PET-OMat run on tetragonal YTbSb2 (space group P4/mmm, no. 123), temperature: 1200 finished: thermal expansion anisotropy (α_max − α_min along the cell axes) from 300 K to 1200 K in MD with a universal potential = 0.1 ppm/°C